Calculated properties

When the first intermediate in the aqueous cleavage of the Si-Si bond of Si(SiH3)2(OH)-SiH3 (a cluster model of silicon) by OH⁻ (4 further explicit waters, etchant at 1 mol/L, associative path; at this point: adduct) is calculated with ωB97M-V/SMD//B3LYP-D4, the Si-Si Wiberg bond order (bond to the leaving group) is 0.92, the intrinsic atomic orbital charge on the central Si is 0.76 e and the intrinsic atomic orbital charge on the leaving Si is 0.30 e.

When Si(OH)3-Si(SiH3)(GeH3)2 in water (prior to attack on the bond marked by the dash) is calculated with ωB97M-V/SMD//B3LYP-D4, the Si-Si Wiberg bond order (bond to the leaving group) is 0.88, the intrinsic atomic orbital charge on the central Si is 1.59 e, the intrinsic atomic orbital charge on the leaving Si is -0.20 e, the HOMO energy is -9.524 eV and the LUMO energy (may be a diffuse state) is 0.748 eV.